According to r2SCAN+rVV10, Tl₆I₅Br in C2/m, no. 12 has a Tl–Br nearest-neighbor distance of 3.31 Å and a Tl–I nearest-neighbor distance of 3.45 Å.

At the r2SCAN+rVV10 level, CdIn₂Se₂S₂ in C2, no. 5 shows an In–S nearest-neighbor distance of 2.48 Å, a Cd–S nearest-neighbor distance of 2.54 Å and an In–Se nearest-neighbor distance of 2.59 Å.

According to r2SCAN meta-GGA, Ca₂MgIr₃ in P6₃/mmc, no. 194 has a shortest Ir–Ir distance of 2.64 Å, a Mg–Ir nearest-neighbor distance of 2.69 Å and a shortest Ca–Ca distance of 3.06 Å.

At the r2SCAN+U level, La3PuO6Cl3 in P21 shows a Pu–O nearest-neighbor distance of 2.02 Å, a La–O nearest-neighbor distance of 2.38 Å, a La–Cl nearest-neighbor distance of 2.96 Å and an O–Cl nearest-neighbor distance of 3.02 Å.

According to r2SCAN meta-GGA, Ca₅In₂ in R3̄m, no. 166 has a Ca–In nearest-neighbor distance of 3.23 Å and a shortest Ca–Ca distance of 3.52 Å.

According to r2SCAN meta-GGA, HoAgS₂ in P4₁2₁2, no. 92 has an Ag–S nearest-neighbor distance of 2.50 Å and a Ho–S nearest-neighbor distance of 2.71 Å.

According to r2SCAN+rVV10, PmSeCl in P2₁/m, no. 11 has a Pm–Cl nearest-neighbor distance of 2.87 Å and a Pm–Se nearest-neighbor distance of 2.90 Å.

According to r2SCAN meta-GGA, LiBeH3 in P-1 has a Be–H nearest-neighbor distance of 1.39 Å and a Li–H nearest-neighbor distance of 1.87 Å.

At the r2SCAN meta-GGA level, Ce3AsS5Cl2 in Cc shows an As–S nearest-neighbor distance of 2.27 Å, a Ce–S nearest-neighbor distance of 2.80 Å and a Ce–Cl nearest-neighbor distance of 2.88 Å.

According to r2SCAN+U, Ni₂P₅O₁₅ in P2/c, no. 13 has a P–O nearest-neighbor distance of 1.47 Å and a Ni–O nearest-neighbor distance of 1.96 Å.

According to r2SCAN+rVV10, C10H13N5OS in C2 has a H–N nearest-neighbor distance of 1.01 Å, a C–H nearest-neighbor distance of 1.08 Å, a C–N nearest-neighbor distance of 1.30 Å, a C–O nearest-neighbor distance of 1.36 Å and a C–S nearest-neighbor distance of 1.68 Å.

At the r2SCAN+rVV10 level, strontium tellurite in R3̄, no. 148 shows a Te–O nearest-neighbor distance of 1.88 Å and a Sr–O nearest-neighbor distance of 2.48 Å.